Simulation summary

Formula, Symmetry, System, Method, Remark, Result
InGaZnO4, P2/m, "vanadium (V, which isn't a vacancy) on Ga's site, Ga and Zn ordered in rows, charge 0, spin 1, about Cs symmetry, nucleus: O with 1 V at 1.89 Å, 2 Zn at 1.98 Å and 1 Ga at 2.15 Å, 1.89 Å from the atom with the most spin", HSE06, -, ¹⁷O principal hyperfine coupling constant (smallest in magnitude) -1.04 MHz; intermediate-magnitude principal value of the ¹⁷O hyperfine tensor 4.60 MHz; largest-magnitude principal value of the ¹⁷O hyperfine tensor 6.21 MHz; A_iso^core(¹⁷O) -0.41 MHz
non-crystalline In-Zn oxide of metal composition In:Zn = 1:2, -, "O atom (bonded to 1 In and 2 Zn; 2.85 Å from the defect) at interstitial H (charge -1; as H on metal; nearest metals Zn at 1.6 Å, In at 1.8 Å, Zn at 2.3 Å, Zn at 3.3 Å and In at 3.4 Å)", r²SCAN, "not checked against measurements; a learned potential made the glass; usually not the lowest form at this charge; without the cell's charged background, about 0.2 eV higher per unit of positive charge; with the core hole its sign may differ", O 1s BE shift (initial state only) vs. mean O BE of the defect-free film -0.58 eV; initial-state oxygen 1s core-electron binding energy minus that of the same atom without the defect -0.21 eV
HfO4Si, I41/amd, "Si_Hf-P_Si, charge 0, spin 1/2, about C1 symmetry", HSE06, -, integrated spin density summed over all Hf sites 0.01 electrons; integrated spin density summed over all O sites 0.36 electrons; integrated spin density summed over all P sites 0.00 electrons; integrated spin density summed over all Si sites 0.63 electrons
reduction [WOF(OH)3]⁻ + H2O + H⁺ + e⁻ = [WF(OH)4(H2O)]⁻ in aqueous solution, -, -, r2SCAN-D4/SMD//B3LYP-D4 with no outer waters, the same calculation in ωB97M-V/SMD missed its lab check; the method's mean absolute error on like measurements is 0.26 V, standard potential E° vs. SHE -1.48 V